First-principles data

cubic BaI₂ (Fm-3m) / DFT-PBEsol / K_0: 22 GPa